Simulation summary

Within SevenNet-0 (machine-learned potential), AgRuAu₂ (I-4m2) (remark: doubtful: it relaxed to a cell whose proportions differ from the given one's by over 8%) is found to have a C44 of 34.12 GPa, a Poisson's ratio (Hill) of 0.423, a longitudinal sound velocity v_l (polycrystalline) of 3.393 km/s, a v_t (polycrystal) of 1.236 km/s and a θ_D from the mean sound velocity of 161.8 K.

Within r²SCAN, Ba₂MgPd (R3m) is found to have a phonon-limited in-plane resistivity ρ_ab at 300 K of 53.64 μΩ-cm, a c-axis resistivity due to electron-phonon scattering at 300 K of 45.52 μΩ-cm, a dimensionless electron–phonon coupling λ_el-ph of 0.217 and an electron mean free path λ (300 K) of 9.026 nm.